DFT results

1. HfTiNbPd (1 1 0) surface (P4mm), film 9.2 angstroms in thickness: MVS E_vac − EF 4.29 eV
2. LaTaN2O (P2_1/m), C-on-N substitution (4-fold site), 1/12 substitution: GGA-PBEsol energy of substitution 4.37 eV
3. Ru2Ir3Co2 (1 0 0) surface (C2/m), film 4.3 angstroms in thickness: GGA-PBEsol theoretical band gap 0.00 eV
4. Cr3PdN (Pm-3m), O-on-N substitution, 25% O-doped: DFT-LDA (remark: not the ground state; doubtful) electronic DOS in a window of about ±0.4 eV centered on the Fermi energy 1.238 states/eV per atom